Simulation summary

r2SCAN+rVV10 predicts that Sr₂Ir₃O₈ [P4₁32, cubic] has a volumetric mass density of 7.88 g/cc, a signed distance to the hull of all other phases (positive above) of 270 meV/atom, a cohesive energy per atom of 5.23 eV atom⁻¹ and a density of states at the Fermi energy of 0.41 per eV per atom.
DFT (r2SCAN) gives Th₂CoGe₂ [C2/m, monoclinic] a volumetric mass density of 9.88 g/cc, a signed distance to the hull of all other phases (positive above) of 43 meV/atom, a cohesive energy per atom of 5.56 eV atom⁻¹ and a density of states at the Fermi energy of 0.45 per eV per atom.
DFT (r2SCAN) predicts that Y₂CoAl [P6₃/mmc, hexagonal] has a volumetric mass density of 4.62 g/cc, a signed distance to the hull of all other phases (positive above) of 149 meV/atom, a cohesive energy per atom of 4.30 eV atom⁻¹ and a density of states at the Fermi energy of 0.80 per eV per atom.
r2SCAN+rVV10 predicts that BaLa₆ThAs₇S [P4/mmm, tetragonal] has a volumetric mass density of 6.21 g/cc, a signed distance to the hull of all other phases (positive above) of 33 meV/atom, a cohesive energy per atom of 5.52 eV atom⁻¹ and a density of states at the Fermi energy of 0.17 per eV per atom.